Calculated properties

formula; space group; system; theory; result
RhPdBi4; P4/mmm; Pb substituting for Bi, 1 in 16; r2SCAN meta-GGA; "lattice constant a 4.757 Å; lattice constant c 6.776 Å; mean distance from the doped site to its 10 nearest neighbours 3.194 Å; change in volume per atom -0.090 %"
orthorhombic Cd6SSe2Te3; C222, orthorhombic; -; r2SCAN meta-GGA; "lattice constant a 6.316 Å; lattice constant b 18.94 Å; lattice constant c 6.280 Å"